First-principles data

| crystal | symmetry | theory | result |
|---|---|---|---|
| BaCaZnP2 | Cmc21 | r2SCAN | mass of the holes' large polaron 0.733 mₑ; Fröhlich coupling α of the electrons 0.76; binding of the electrons' large polaron 24.9 meV; Fröhlich coupling α of the holes 0.89; binding of the holes' large polaron 29.4 meV; mean energy of the longitudinal polar phonons 33 meV |
| rhombohedral KScSe<sub>2</sub> | #166 | r²SCAN+rVV10, with polar phonons by Feynman's polaron | mass of the holes' large polaron 0.753 mₑ |